When a surface O atom (bonded to Ga and In, and to In of the adsorbate; 0.8 Å below the adsorbate-free surface's top heavy atom) beside reacted (3-dimethylaminopropyl)dimethylindium (split into C6H15InN (on O) and CH3 (on In)) on bare, unpassivated amorphous InGaZnO4 (at a coverage of 0.86/nm²) is calculated with r²SCAN ΔSCF on r²SCAN+rVV10 geometries (remark: its lab check passed, but had no case like this; one small patch, and a learned potential made the glass; other products may be lower), the core-level O 1s binding energy (from the vacuum level of the adsorbate-free surface, calibrated to one measured line) is 536.06 eV, the core-level O 1s binding-energy shift (relative to the substrate's own line) is 0.02 eV, the initial-state part of the O 1s shift (relative to the substrate's own line) is -0.07 eV and the final-state (screening) part of the O 1s shift (relative to the substrate's own line) is 0.09 eV.
We ran r2SCAN on an ordered substitutional alloy with Cd occupying 1/8 of the Al sites in aluminium nitride (AlN) (P6_3mc) (wurtzite, charge-neutral Al7CdN8 supercell, space group P3m1, uniaxial tension along [0001], other stress components relaxed) and found that its transverse strain (along [2-1-10], at 13.8% tensile strain) is -1.9 %.
We ran r²SCAN+rVV10 on wurtzite AlN with Zn on 12.5% of the cation sites and Ge on 12.5% of the cation sites (stress-free, one quasi-random Al36Zn6Ge6N48 cell) and found that its volume per cation site is 21.28 Å³, its c/a ratio is 1.613 and its mean internal parameter u is 0.3798.
When the aqueous [Sb(C4H3O6)(OH)]⁻ ion (distorted trigonal pyramidal, singlet, ligand bound by 1 alcohol O and 1 carboxyl O, protonated at alcohol O; ligand, in any protonation state: L-tartrate) is calculated with ωB97M-V/SMD//B3LYP-D4 with no outer waters, the intrinsic atomic orbital charge on Sb is 1.69 e, the intrinsic atomic orbital charge on the L-tartrate ligand is -2.13 e, the intrinsic atomic orbital charge on the hydroxide ligand is -0.55 e and the intrinsic atomic orbital charge on the most positive H is 0.393 e.
We ran HISS on the point defect N_O in monoclinic hafnium(IV) oxide (O sublattice position coordinated by 3 Hf atoms, mean separation 2.08 Å, total spin magnetization 0 μB (charge state +1), 1 μB (charge state 0)) (remark: one charge is never the lowest (negative U); a lower electronic state was found; such values missed their lab check) and found that its relaxation energy (charge +1, from the geometry of charge 0) is 2.53 eV.
When the gas-phase reaction [Ga(OSiMe3)3]2 → 2 Ga(OSiMe3)3 is calculated with a collision-limit estimate on r²SCAN-D4//PBE0-D3(BJ) (remark: not checked against measurements), the log10 of an upper bound on the high-pressure rate constant in s⁻¹ (200 °C) is -4.4, the log10 of an upper bound on the high-pressure rate constant in s⁻¹ (300 °C) is 0.2 and the log10 of an upper bound on the high-pressure rate constant in s⁻¹ (400 °C) is 3.4.
We ran detailed balance with unit sticking on optB88-vdW//rev-vdW-DF2 on Ru(EtCp)2 adsorbed on Ru(10-15) (remark: the same calculation in rev-vdW-DF2 missed its lab check on binding energies) and found that its log10 of the desorption rate constant in s⁻¹ (200 °C) is -14.6, its log10 of the desorption rate constant in s⁻¹ (300 °C) is -9.0 and its log10 of the desorption rate constant in s⁻¹ (400 °C) is -5.1.
When the reaction O-H* + Ru(EtCp)2 → O-Ru(EtCp)* + EtCpH (Ru(EtCp)2 = bis(ethylcyclopentadienyl)ruthenium) at a full inhibitor layer of butylphosphonic acid (bound by BuPO3H2 + OH* → PC4H10O3* + H2O; 4.5 per nm²), less one molecule per cell, on hydroxylated m-ZrO2(-111) with 4.5 bridging OH/nm² (1.33 nm² surface unit cell, gas-phase pressure of 10 Pa) is calculated with transition-state theory on optB88-vdW//r²SCAN+rVV10 (remark: not checked against measurements; from a constrained structure, not a true saddle; the final products' energy is unknown; the reference layer relaxed to a lower form; with estimated vibrations), the log10 of the net rate per site in s⁻¹, ignoring competing reactions (150 °C) is -51.4, the log10 of the net rate per site in s⁻¹, ignoring competing reactions (250 °C) is -41.7 and the log10 of the net rate per site in s⁻¹, ignoring competing reactions (350 °C) is -35.3.
We ran ωB97M-V//ωB97X-D3(BJ) on the bimolecular gas-phase abstraction step H + WF6 → WF5 + HF (remark: this method missed its lab check on transition metals' reaction enthalpies; strong spin-orbit coupling is left out) and found that its reaction enthalpy at 298 K is -72.5 kJ/mol, its Gibbs energy of reaction at 100 °C and 1 bar is -102.5 kJ/mol, its Gibbs energy of reaction at 200 °C and 1 bar is -109.8 kJ/mol, its Gibbs energy of reaction at 300 °C and 1 bar is -116.7 kJ/mol and its Gibbs energy of reaction at 400 °C and 1 bar is -123.4 kJ/mol.
When an antiparallel bilayer of WSi2N4 on MoSi2N4 sliding from AbBcBbA BaAcAaB to AbBcBbA CbBaBbC stacking (stacking sequence read from the bottom up, capital letters denote anions, lattice-matched by strain) is calculated with optB86b-vdW (remark: not checked against measurements), the lattice constant is 2.906 Å, the change in the electrostatic potential step (vacuum above minus below) is -0.3 mV and the switchable 2D polarization (half the magnitude of the change in the vertical dipole per area) is 0.001 pC/m.
When a surface Al atom (bonded to 3 O, and to Cl of the adsorbate; 0.2 Å above the adsorbate-free surface's top heavy atom) beside intact adsorbed SiCl4 on clean α-Al2O3(0001) surface (at a coverage of 0.73/nm²) is calculated with r²SCAN ΔSCF on r²SCAN+rVV10 geometries (remark: its lab check passed, but had no case like this; at best metastable, as a reacted form is lower), the core-level Al 2p3/2 binding-energy shift (relative to the substrate's own line) is 0.12 eV, the initial-state part of the Al 2p3/2 shift (relative to the substrate's own line) is -0.19 eV and the final-state (screening) part of the Al 2p3/2 shift (relative to the substrate's own line) is 0.31 eV.
When the F_O defect in amorphous In2O3 (4-fold O site, pre-defect In–O distances 2.09/2.14/2.21/2.27 Å) is calculated with DD-PBE0 (remark: a learned potential made the glass; not checked against measurements; one site in one model), the reaction energy of filling the O vacancy (negative if favourable) (from ½F2, charge 0 when empty and +1 when filled, Fermi level at the conduction band minimum) is -4.51 eV and the reaction energy of filling the O vacancy (negative if favourable) (from ½F2, charge +2 when empty and +1 when filled, Fermi level at the conduction band minimum) is -4.46 eV.